Crystal	System	Theory	Remark	Minimum segregation energy over all sites, relative to an interstitial site in bulk W (negative if bound) [eV]
oxygen at the Σ5 (210)[001] symmetric tilt grain boundary in bcc tungsten	Γ = 1/0.90 atoms/nm²	DFT-PBEsol	the same calculation in r2SCAN missed its lab check	-3.22